First-principles data

crystal & symmetry & functional & remark & result \\
\hline
Cmcm YGe(001) on P-31m CaSb2O6(10-12) & - & r²SCAN+rVV10 & - & shortest distance across the interface 2.07 Å; interface dipole -1.02 eV \\
L12 VIr3 (100)/tetragonal Ca2ZnN2 (001) & - & r²SCAN+rVV10 & this method failed a lab check: work of separation & W_sep 2.24 J/m2 \\
cubic titanium nitride (100)/monoclinic zirconia (110) & - & r²SCAN+rVV10 & this method failed a lab check: work of separation & W_sep 1.32 J/m2 \\
silicon (110)–IrGe interface & - & r²SCAN with HSE06 band edges & - & Ec − EF at the interface 0.628 eV; EF − Ev at the interface 0.491 eV \\
β-Mo2N (001)/hexagonal AuSn (10-10) & - & r²SCAN+rVV10 & - & W_sep 2.25 J/m2; shortest distance across the interface 2.58 Å; contact potential difference (CPD) -0.762 eV \\
cubic silicon (110) on a zircon-type hafnium silicate (101) substrate, coincidence cell 3 & - & r²SCAN+rVV10 with HSE06 band edges & - & VBO (Si relative to HfSiO4) 2.78 eV; CBO (Si relative to HfSiO4) -3.40 eV \\
fcc platinum (111)/orthorhombic Ta3S2 (010) & - & r²SCAN+rVV10 & - & W_sep 1.41 J/m2; shortest distance across the interface 2.27 Å; contact potential difference (CPD) 0.847 eV \\
hexagonal Ti2AlC (0001)/cubic strontium zirconate (110) & - & r²SCAN+rVV10 & this method failed a lab check: work of separation & W_sep 2.60 J/m2 \\
NaCl-type lanthanum bismuthide (100)/cubic yttrium dihydride (111) & - & r²SCAN+rVV10 & - & W_sep 1.04 J/m2; shortest distance across the interface 2.47 Å; contact potential difference (CPD) 0.858 eV \\
fcc copper (110)/rhombohedral alumina (01-12) & - & r²SCAN+rVV10 & this method failed a lab check: work of separation & W_sep 1.28 J/m2 \\
titanium aluminide (101) on top of tetragonal zirconia-type zirconia (101) & - & r²SCAN+rVV10 & this method failed a lab check: a work of adhesion's change between two substrates & W_sep 1.68 J/m2; work of adhesion (capped at twice the metal surface energy) 1.68 J/m2; Young–Dupré contact angle 100 ° \\
vertical Mo0.75W0.25S2/magnesium thioaluminate heterostructure of monolayers & - & r²SCAN+rVV10 with HSE06 band edges & this method failed a lab check: barrier for holes & VBO (MgAl2S4 relative to Mo0.75W0.25S2) 0.179 eV \\
face-centered cubic silver (100)/monoclinic Ba3P14 (010), coincidence cell 3 & - & r²SCAN+rVV10 & - & shortest distance across the interface 2.47 Å; interface dipole 0.189 eV \\
rhombohedral cesium germanium iodide (11-20) covered by fcc platinum (110) & - & r²SCAN+rVV10 with HSE06 band edges & this method failed a lab check: a barrier's change between two metals on one substrate & Ec − EF at the interface 1.35 eV; EF − Ev at the interface -0.285 eV \\
rhombohedral cesium oxide (0001) on a cubic zirconia (111) substrate & - & r²SCAN+rVV10 with HSE06 band edges & - & VBO (Cs2O relative to ZrO2) 4.12 eV; CBO (Cs2O relative to ZrO2) 1.39 eV \\
Ag2SiO3 (silver metasilicate) & P2_12_12_1 & r2SCAN meta-GGA & the crystal is unstable & energy released upon reaction with solid Ni 2.57 eV per Ni atom \\